Relaxed structures from a DFT study of these cases:
- bulk tetragonal (P4mm) PbZr0.5Ti0.5O3; ordered alloy, stress-free
- bulk rock-salt TiC; stress-free
- a shorted capacitor of tetragonal (P4mm) PbZr0.5Ti0.5O3 (001) between TiC(001) electrodes; 17 cation planes thick, ending in (Zr,Ti)O2, ordered alloy, rock-salt TiC strained to fit the film, abrupt single-domain model

They can include metastable forms, forms that only their symmetry keeps from distorting, and reference structures, such as a clean host or a free molecule. Many lattices were held, and may come from another functional. Learned potentials proposed many of the starting structures, and made any amorphous part.

A periodic stack of film and electrode (20 C, 52 O, 16 Pb, 29 Ti and 9 Zr atoms), relaxed in r2SCAN+rVV10 with its third lattice vector free:
126
Lattice="5.6398 0 0 0 5.6398 0 0 0 47.5524" pbc="T T T"
Pb 0 0 0.024
Pb 2.82 2.82 0.024
O 1.362 1.458 1.631
O 4.278 1.458 1.631
O 1.362 4.181 1.631
O 4.278 4.181 1.631
Zr 2.82 0 1.926
Ti 0 2.82 1.985
O 0 2.82 3.757
O 2.82 0 3.931
Pb 0 0 4.267
Pb 2.82 2.82 4.267
O 1.362 1.458 5.866
O 4.278 1.458 5.866
O 1.362 4.181 5.866
O 4.278 4.181 5.866
Zr 2.82 0 6.146
Ti 0 2.82 6.223
O 0 2.82 7.993
O 2.82 0 8.153
Pb 0 0 8.495
Pb 2.82 2.82 8.495
O 1.362 1.458 10.092
O 4.278 1.458 10.092
O 1.362 4.181 10.092
O 4.278 4.181 10.092
Zr 2.82 0 10.37
Ti 0 2.82 10.448
O 0 2.82 12.217
O 2.82 0 12.377
Pb 0 0 12.719
Pb 2.82 2.82 12.719
O 1.362 1.458 14.314
O 4.278 1.458 14.314
O 1.362 4.181 14.314
O 4.278 4.181 14.314
Zr 2.82 0 14.593
Ti 0 2.82 14.67
O 0 2.82 16.439
O 2.82 0 16.6
Pb 0 0 16.944
Pb 2.82 2.82 16.944
O 1.362 1.458 18.54
O 4.278 1.458 18.54
O 1.362 4.181 18.54
O 4.278 4.181 18.54
Zr 2.82 0 18.818
Ti 0 2.82 18.898
O 0 2.82 20.667
O 2.82 0 20.826
Pb 0 0 21.17
Pb 2.82 2.82 21.17
O 1.362 1.458 22.766
O 4.278 1.458 22.766
O 1.362 4.181 22.766
O 4.278 4.181 22.766
Zr 2.82 0 23.04
Ti 0 2.82 23.125
O 0 2.82 24.893
O 2.82 0 25.05
Pb 0 0 25.4
Pb 2.82 2.82 25.4
O 1.358 1.462 26.994
O 4.282 1.462 26.994
O 1.358 4.178 26.994
O 4.282 4.178 26.994
Zr 2.82 0 27.248
Ti 0 2.82 27.362
O 0 2.82 29.149
O 2.82 0 29.254
Pb 0 0 29.674
Pb 2.82 2.82 29.674
O 1.361 1.459 31.263
O 4.279 1.459 31.263
O 1.361 4.181 31.263
O 4.279 4.181 31.263
Zr 2.82 0 31.413
Ti 0 2.82 31.503
C 0 2.82 33.491
C 2.82 0 33.601
C 0 0 33.799
Ti 1.409 1.411 33.821
Ti 4.231 1.411 33.821
C 2.82 2.82 33.799
Ti 1.409 4.228 33.821
Ti 4.231 4.228 33.821
Ti 0 0 36.036
C 1.408 1.412 35.966
C 4.232 1.412 35.966
Ti 2.82 2.82 36.036
C 1.408 4.228 35.966
C 4.232 4.228 35.966
Ti 2.82 0 36.092
Ti 0 2.82 36.115
C 0 0 38.248
C 2.82 0 38.221
C 0 2.82 38.221
C 2.82 2.82 38.248
Ti 1.411 1.409 38.317
Ti 4.229 1.409 38.317
Ti 1.411 4.231 38.317
Ti 4.229 4.231 38.317
C 1.411 1.409 40.489
C 4.229 1.409 40.489
C 1.411 4.231 40.489
C 4.229 4.231 40.489
Ti 0 0 40.567
Ti 2.82 0 40.595
Ti 0 2.82 40.587
Ti 2.82 2.82 40.567
C 0 0 42.68
C 2.82 2.82 42.68
C 2.82 0 42.823
C 0 2.82 42.763
Ti 1.404 1.416 42.908
Ti 4.236 1.416 42.908
Ti 1.404 4.223 42.908
Ti 4.236 4.223 42.908
O 1.368 1.451 44.919
O 4.271 1.451 44.919
O 1.368 4.188 44.919
O 4.271 4.188 44.919
Zr 2.82 0 45.288
Ti 0 2.82 45.285
O 0 2.82 47.071
O 2.82 0 47.273
